Calculations on Lu3CuSnSe7 (lutetium copper tin selenide) in No. 173 with CAM-B3LYP yield a theoretical direct band gap of 4.739 eV.